Simulation summary

Compound  Symmetry  Functional  Wire-grid PER at 365 nm [dB]  Wire-grid transmittance T at λ = 365 nm [%]
Sc3Mo4 intermetallic  R-3m, #166  Meep, on r2SCAN  37.2  66
Bi5O7I  Ibca, #73  Meep, on r2SCAN with the gap of HSE06  0.5  96
Er5CuS4  C2/m  Meep, on r2SCAN+rVV10  9.3  64
La4PdCu3 intermetallic  Pmm2, #25  Meep, on r2SCAN  23.3  65